According to HSE06 on r2SCAN geometries, a Ga atom (bonded to 4 O; 3.51 Å from the defect) at an O vacancy holding one H (charge -1; as H on metal; the missing O was bonded to 4 In; nearest metals In at 1.9 Å, In at 2.0 Å, In at 2.5 Å, In at 2.7 Å and Ga at 3.6 Å) in reduced-density amorphous InGaZnO4 (ρ = 5.53 g cm⁻³) (remark: such values missed their lab check; a learned potential made the glass; metals trap two of the electrons, and in HSE06 such forms are almost never as stable as charge +1; includes a lasting rearrangement of the glass) has a ⁷¹Ga quadrupolar coupling constant C_Q of -12.4 MHz.